- CuF2MgO [P1]: r²SCAN ΔHf -2.56 eV atom⁻¹